- monoclinic CdMg₂ZnS₃Se (space group Cm), +2.4% biaxial strain in the (001) plane, other dimensions held: GGA-PBEsol mean electron mass 0.18 m_e
- orthorhombic InPO₄ (indium orthophosphate) (space group Pnma), -1.2% uniaxial strain along [010]: PET-OMAD-S (machine-learned potential) energy relative to the unstrained cell 0.698 meV/atom, uniaxial stress, positive in tension -1.517 GPa
- rhombohedral AlBAs₂ (space group R3m): GW (G0W0 from PBEsol) calculated smallest direct gap 1.369 eV
- cubic Cd₃PbSe₄ (space group Pm3̄m): PW91 density of states within about 0.2 eV of the Fermi level 0.156 states/eV per atom
- cassiterite (tin(IV) oxide), +3% uniaxial strain along [001]: GGA-PBEsol energy relative to the unstrained cell 9.365 meV/atom, uniaxial stress, positive in tension 8.156 GPa
- cubic Li₂O (dilithium oxide) (space group Fm3̄m), at 6 GPa: GGA-PBE hole mass (harmonic mean over directions) 1.349 m_e
- hexagonal Cu₃Ge (tricopper germanide) (space group P6̄m2): PBEsol+D3 (remark: doubtful: it includes the strain energy of another functional's geometry) energy of formation 0.11 eV/atom
- TaNb2Co8Ni (space group Pmm2): GGA-PBEsol (remark: doubtful: it includes the strain energy of another functional's geometry) energy of formation -0.22 eV/atom
- 8H-zinc(II) sulfide, +0.8% biaxial strain in the (0001) plane: SCAN calculated smallest direct gap 2.603 eV; vs experiment: unstrained ZnS (8H, P63mc): band gap 3.83 eV
- molybdic oxide-II: LDA (remark: without LO-TO splitting) top optical phonon 1031 cm-1; vs experiment: MoO3 (Pnma): highest zone-centre phonon 996 cm⁻¹ (298 K, b_u Mo-O1 stretch, infrared spectroscopy)
- trigonal ordered WSe₁.₅Te₀.₅ (space group P3m1), -3% uniaxial strain along [11-20], other dimensions held: optB88-vdW (remark: doubtful) mean electron mass 0.51 m_e
- HfO2 (space group P42/nmc), -1.2% biaxial strain in the (001) plane: GW (G0W0 from LDA) calculated smallest direct gap 6.598 eV; vs experiment: unstrained HfO2 (phase not stated): smallest direct gap 5.9 eV
- CoPd3Ge2Si2 (space group Pm), at 6 GPa: GGA-PBEsol volume 13.9 Å³/atom
- Cs4Cl3Br (space group Pmmm): HSE06@PBE calculated band gap 5.98 eV
- NbSnS4 (space group P2/m): PBE+D3(BJ) mean distance from the Nb site to its 6 nearest neighbours 2.481 Å
- trigonal Mg₃O₂Se (space group P3̄m1): GGA-PBEsol energy of formation -1.95 eV/atom